Within r2SCAN+rVV10, the band of the N-C stretch of CH2 bonded to C and N (mixed with the C-C stretch of CH3 bonded to C; the lower in wavenumber of 2 such; one mode per cell) at the reacting site after the step O-H* + Hf(NEtMe)4 → O-Hf(NEtMe)3* + HNEtMe on Si(100)-(2×1) surface made up of H–Si–Si–OH dimers with all OH groups on one side of the row (1.2 nm² cell) (remark: the product may have lower forms) is found to have a harmonic wavenumber of 882 cm-1 and a harmonic wavenumber with D in place of H of 729 cm-1. Within rev-vdW-DF2, the band of the symmetric Hf-O stretch of O bonded to C and Hf (mixed with the motion of the slab's own bonds; one mode per cell) at the reacting site after the step O-H* + Hf(OMe)4 → O-Hf(OMe)3* + MeOH on hydroxylated α-Al2O3(0001) surface with 15.3 bridging OH groups per nm² (1.4 nm² cell) (remark: such values missed their lab check in r2SCAN+rVV10; the product may have lower forms; less sure, as it couples to atoms that were held) is found to have a harmonic wavenumber of 454 cm-1. Within RPBE, C on Ge's site next to Sb on Ge's site in diamond-cubic Ge [Fd-3m] (at the measured lattice, charge +1, C3v symmetry, local vibrational mode: the highest of 2, 2-fold degenerate) is found to have a harmonic wavenumber (64-site cell, one k-point) of 529 cm-1. The band of the bend of SiH bonded to three Mo (the lower in wavenumber of 2 such; one mode per cell) at the reacting site before the step SiH3* → SiH2* + H* (earlier: SiH4 dissociates at its bond to H) on uncovered (110) face of molybdenum (1.1 nm² cell) was studied in PBEsol (remark: such values missed their lab check in r2SCAN+rVV10), where its harmonic wavenumber equals 486 cm-1. Within r2SCAN+rVV10, the band of the umbrella of CH3 bonded to Si (3 modes per cell) at the reacting site before the step O-SiMe3* + SiCl4 → O-SiCl3* + SiMe3Cl (earlier: SiMe3(NMe2) binds at O-H and loses NMe2 as HNMe2) on (101) surface of α-cristobalite SiO2 with 4.9 Q³ silanols/nm² (1.6 nm² cell) (remark: such values missed their lab check in r2SCAN+rVV10) is found to have a harmonic wavenumber (intensity-weighted mean) of 1272 cm-1 and a harmonic wavenumber with D in place of H of 1013 cm-1. The band of the Si-N stretch of NH2 bonded to Si (mixed with the motion of the slab's own bonds; 4 modes per cell) at the reacting site before the step N-H* + SiMe3(NMe2) → N-SiMe2(NMe2)* + CH4 on β-Si3N4(0001) with 6.0 NH2 and 6.0 NH per nm² (1.5 nm² cell) was studied in r2SCAN+rVV10 (remark: such values missed their lab check in r2SCAN+rVV10), where its harmonic wavenumber (intensity-weighted mean) equals 836 cm-1 and its harmonic wavenumber with D in place of H equals 794 cm-1. Within r2SCAN, C on Si's site next to Ga on Si's site in 4H-SiC [P63mc] (4H polytype, charge -1, Cs symmetry, local vibrational mode: the 4th highest of 4, mainly a stretch of C-C, in a phonon gap) (remark: its lab check passed, but had no case like this) is found to have a harmonic wavenumber of 668 cm-1, a harmonic wavenumber (¹³C in place of ¹²C at the defect's C) of 666 cm-1 and a harmonic wavenumber (¹³C in place of ¹²C at a C 1.69 Å from the defect's C) of 656 cm-1. Within RPBE at r2SCAN's lattice, a complex of Ga incorporated on the In sublattice and Si incorporated on the In sublattice in bixbyite In2O3 (charge +1, C1 symmetry, local vibrational mode: the highest of 4 found about its light atoms, mainly a stretch of O-Si) (remark: its lab check passed, but had no case like this) is found to have a harmonic wavenumber of 786 cm-1. Within rev-vdW-DF2, the band of the C-C stretch of CH bonded to two C and Ru (mixed with the bend of CH bonded to two C and Ru; the highest in wavenumber of 4 such; one mode per cell) at the reacting site after the step C5H5* → C5H4* + H* (earlier: Cp is adsorbed alone) on bare Ru(0001) (1.0 nm² cell) (remark: such values missed their lab check in r2SCAN+rVV10; the product may have lower forms) is found to have a harmonic wavenumber of 1354 cm-1. Nb on Hf's site next to interstitial H in monoclinic HfO2 [P21/c] (charge -1, C1 symmetry, local vibrational mode: the highest of 3, mainly a stretch of Nb-H) was studied in RPBE at r2SCAN's lattice, where its harmonic wavenumber equals 1712 cm-1. A complex of Li incorporated on the Ga sublattice and Mn incorporated on the Ga sublattice in hexagonal GaN (charge -1, Cs symmetry, local vibrational mode: the 6th highest of 7, mostly of atoms other than the defect's Li, in a phonon gap) was studied in r2SCAN (remark: its lab check passed, but had no case like this), where its harmonic wavenumber equals 403 cm-1 and its harmonic wavenumber (¹⁵N in place of ¹⁴N at an N 2.19 Å from the defect's Li) equals 394 cm-1. Within r2SCAN, Si on Ge's site next to Si on Ge's site in α-quartz GeO2 [P3121] (charge 0, C1 symmetry, local vibrational mode: the 4th highest of 16) (remark: its lab check passed, but had no case like this; may lie within the host's longitudinal optical band) is found to have a harmonic wavenumber of 1028 cm-1 and a harmonic wavenumber (³⁰Si in place of ²⁸Si at both of the defect's Si) of 1021 cm-1. Within RPBE at r2SCAN's lattice, a complex of Cd incorporated on the Ga sublattice and O incorporated on the P sublattice in 3C-GaP (charge -2, Cs symmetry, local vibrational mode: the only one) is found to have a harmonic wavenumber (64-site cell, one k-point) of 550 cm-1.